{"compound": "TiTe4", "system": "(110) film, about 14 Å thick, with Se for the outermost Te", "method": "DFT (LDA)", "workfunction [eV]": 4.79}
{"compound": "WTiO4", "space_group": "P21", "system": "neutral O vacancy (site 4 of 4), 24-atom cell, from the pure elements", "method": "DFT-HSE06", "remark": "doubtful: it includes the strain energy of another functional's geometry", "defect formation energy [eV]": 4.83}
{"compound": "Ga2Te3", "space_group": "Cc", "method": "M06-HF", "calculated energy gap [eV]": 6.20, "experiment": "Ga2Te3 (sphalerite, F-43m): band gap 1.35 eV (298 K)"}
{"compound": "Mg3PdZn", "system": "(110) film, about 9 Å thick (on the ordered crystal's own axes)", "method": "DFT-PBEsol", "calculated energy gap [eV]": 0.00}
{"compound": "epsilon1-Cu3Ge", "method": "DFT-PBEsol", "formation energy [eV/atom]": -0.04}
{"compound": "orthorhombic Cu2SnS3", "space_group": "Cmc2_1, No. 36", "method": "HSEsol", "calculated direct gap E_g,dir [eV]": 0.691}
{"compound": "orthorhombic YPdAs", "space_group": "Pnma, No. 62", "method": "DFT-PBEsol", "atomic volume [Å^3/atom]": 18.6}
{"compound": "TiHf2NbO8", "space_group": "Cmmm", "method": "MS-PBEl", "max. atomic spin moment m_s [μ_B]": 0.824}
{"compound": "NiSnBi", "system": "(11-20) film, about 8 Å thick (on the ordered crystal's own axes), with Sb for the outermost Sn", "method": "DFT-HSE06", "calculated energy gap [eV]": 0.00}
{"compound": "Pb2O3", "space_group": "Pnma", "system": "(001) surface, 11.7 Å film", "method": "DFT-HSE06", "average distance from each atom to its closest neighbor [Å]": 2.135, "distance between the top and bottom atomic planes of the slab [Å]": 11.11, "smallest interatomic separation [Å]": 2.020}
{"compound": "hexagonal Zr4GaSnC2", "space_group": "P-6m2, No. 187", "system": "(11-20) facet, slab thickness = 5.0 Å", "method": "DFT-PBEsol", "workfunction [eV]": 3.43}
{"compound": "B19 VPt", "system": "(001) facet, slab thickness = 14.2 Å", "method": "r2SCAN+SOC", "electronic density of states near the Fermi level (within about 0.2 eV) [states/eV per atom]": 1.105}
{"compound": "tetragonal Cs2GeBr4ClI", "space_group": "I4mm, No. 107", "method": "DFT (LDA)", "direction-averaged hole mass m_h (harmonic mean) [m_e]": 0.842}
{"compound": "tetragonal Ir2ZnGa", "space_group": "P4/mmm, No. 123", "method": "TM", "electronic density of states near the Fermi level (within about 0.2 eV) [states/eV per atom]": 0.214, "average Fermi velocity [10⁵ m/s]": 10.03}
{"compound": "tetragonal Fe5Co3Pd2", "space_group": "P4/mmm, No. 123", "system": "(101) facet, slab thickness = 5.4 Å", "method": "DFT-PBEsol", "net magnetic moment μ [μB/atom]": 2.06}
{"compound": "tetragonal Hf4CN2", "space_group": "I-4m2, No. 119", "system": "substitutional boron on the nitrogen site (BN) (site 1 of 2), 1 in every 10 substituted", "method": "DFT-r2SCAN", "electronic density of states near the Fermi level (within about 0.4 eV) [states/eV per atom]": 0.450}
{"compound": "hexagonal Ti6Bi2P", "space_group": "P-62m, No. 189", "system": "(10-10) facet, slab thickness = 6.3 Å", "method": "HSEsol+SOC", "workfunction [eV]": 3.90}
{"compound": "ZrRhAu", "space_group": "I4mm", "system": "(110) surface, 12.1 Å film", "method": "DFT-r2SCAN", "electronic density of states near the Fermi level (within about 0.2 eV) [states/eV per atom]": 0.564}
{"compound": "orthorhombic CeAgSi2", "space_group": "Cmcm, No. 63", "system": "(100) facet, slab thickness = 8.3 Å", "method": "DFT-PBEsol", "workfunction [eV]": 3.89}
{"compound": "cubic RaF2", "space_group": "Fm-3m, No. 225", "system": "(110) facet, slab thickness = 9.0 Å", "method": "HSEsol", "CBM depth below vacuum [eV]": 0.75}
{"compound": "tetragonal Y2AuIn8", "space_group": "P4/mmm, No. 123", "system": "neutral interstitial yttrium (Y_i), 33-atom cell, chemical potentials of the pure elements", "method": "DFT-r2SCAN", "remark": "doubtful", "defect formation energy [eV]": -0.03}
{"compound": "In4PAs2Sb", "space_group": "I-42m", "method": "HISS", "calculated direct gap E_g,dir [eV]": 0.769, "direction-averaged hole mass m_h (harmonic mean) [m_e]": 0.116}
{"compound": "D022 TaAl3", "space_group": "I4/mmm, No. 139", "system": "substitutional beryllium on the aluminum site (BeAl) (site 1 of 2), Be doping level: 3.7%", "method": "DFT-r2SCAN", "cell parameter a [Å]": 3.818, "c-axis lattice parameter [Å]": 8.509, "avg. dopant–NN distance (12 neighbors) [Å]": 2.774, "volume change per atom [%]": -0.850}
{"compound": "triclinic CaCuW2O8", "space_group": "P-1, No. 2", "system": "neutral copper on the tungsten site (CuW), cell size N_atoms = 36", "method": "r2SCAN+D3(BJ)-ATM", "total magnetization of the cell [μ_B]": 2, "max. atomic spin moment m_s [μ_B]": 0.801}